DFT results

Compound & Symmetry & Case & Theory & Remark & Result \\
\hline
Be2TeS & P-4m2 & - & AM05 & - & effective mass of electrons 0.28 m_e \\
Ba4Fe3F14 & P-62m & - & PBE+U & - & largest local spin magnetic moment μ_spin 3.770 μB \\
elpasolite AlF₆K₂Na & - & - & HSE06@PBE & - & theoretical lowest direct band-gap energy E_dir 9.405 eV \\
Ge₂Si & No. 74 & [001], [100] shear strain component = +0.75% & GFN1-xTB (tight binding) & - & theoretical VBM–CBM gap 0.2 eV \\
β-Mg₂O₇P₂ & - & - & WC & - & theoretical VBM–CBM gap 5.5 eV \\
ordered Hf₀.₂₅Ti₀.₇₅O₂ & No. 65 & - & GFN1-xTB (tight binding) & doubtful & effective mass of electrons 1.40 m_e \\
AlAs₂Sc & No. 123 & - & LDA & - & volume 19 Å^3/atom \\
half-Heusler BiNiSc & - & biaxially strained by -1.6% in the (001) plane & PBE & - & E(ε) − E(0) 6.664 meV per atom; half-trace of the in-plane stress tensor (compression negative) -3.255 GPa \\